DFT results

rhombohedral Ag (R-3m, rhombohedral), (0001)-oriented surface, 21.0 Å slab | PBEsol | average nearest-neighbor distance 2.856 Å | film thickness (nucleus to nucleus) 18.63 Å | minimum distance between any two atoms 2.852 Å
CuAl7 (R-3m), (11-20) surface, 7.1 Å film | PBE | average nearest-neighbor distance 2.691 Å | film thickness (nucleus to nucleus) 5.618 Å | minimum distance between any two atoms 2.494 Å
δ-NW, (11-20)-oriented surface, 10.0 Å slab | PBE | average nearest-neighbor distance 2.156 Å | film thickness (nucleus to nucleus) 8.468 Å | minimum distance between any two atoms 2.109 Å
AlLi, (110)-oriented slab, t ≈ 11 Å, outermost Li atoms replaced with Ag | PBE | average nearest-neighbor distance 2.717 Å | thickness between the outermost atoms 9.268 Å | shortest interatomic distance between a substituted site and the remainder of the film 2.668 Å